First-principles data

According to LAK on r²SCAN geometries, an O atom (bonded to 2 In and 2 Ga; 3.67 Å from the defect) at interstitial H (charge -1; as a hydroxyl; nearest metals Zn at 2.3 Å, Zn at 2.5 Å, Zn at 2.7 Å, In at 2.7 Å and In at 2.8 Å) in a-In–Ga–Zn–O with cation ratio In:Ga:Zn = 4:2:3 (remark: such values missed their lab check; a learned potential made the glass; it may ionize in a larger cell; metals trap two of the electrons, and in HSE06 such forms are almost never as stable as charge +1; the sign means little, as η is near 1) has a quadrupole coupling C_Q of ¹⁷O of 2.34 MHz.